ZnTa₂S₆ [P3̄1m, #162] by r²SCAN+D4 => density ρ 5.56 g cm⁻³
ThHfCN [R3m] by r2SCAN => density ρ 12.17 g cm⁻³, cohesive energy 7.40 eV/atom, Fermi-level density of states 0.271 per eV per atom
Zn11SnTe8Se4 [P1] by r²SCAN+rVV10 => density ρ 5.62 g cm⁻³, decomposition energy ΔE_d (compound minus competing phases) 55 meV per atom, cohesive energy 2.76 eV/atom
Cs₂HfO₃ [Cmcm, #63] by r2SCAN => density ρ 6.33 g cm⁻³, decomposition energy ΔE_d (compound minus competing phases) -71 meV per atom, cohesive energy 5.40 eV/atom
Bi₂O₃ [Fd3̄m, #227] by r2SCAN => density ρ 8.54 g cm⁻³, decomposition energy ΔE_d (compound minus competing phases) 36 meV per atom, cohesive energy 3.86 eV/atom; vs lab value: Bi2O3 (P21/c): cohesive energy 1735.6 kJ/mol (298 K, enthalpy of atomisation at 298.15 K); Bi2O3 (bismite, P21/c): density 9 g/cm³
WO₃ [P2₁3, #198] by r²SCAN+U => density ρ 5.67 g cm⁻³, decomposition energy ΔE_d (compound minus competing phases) 30 meV per atom; vs lab value: WO3 (P21/c): density 7.16 g/cm³ (specific gravity)
LiSc₆HfTa₂C₆Cl₆ [C2/m, #12] by r2SCAN => density ρ 5.41 g cm⁻³, decomposition energy ΔE_d (compound minus competing phases) -31 meV per atom, cohesive energy 6.17 eV/atom, Fermi-level density of states 0.14 per eV per atom
Na₂Zn₂Al₇P₉ [P3m1, #156] by r²SCAN+rVV10 => density ρ 2.67 g cm⁻³, decomposition energy ΔE_d (compound minus competing phases) 22 meV per atom, cohesive energy 3.85 eV/atom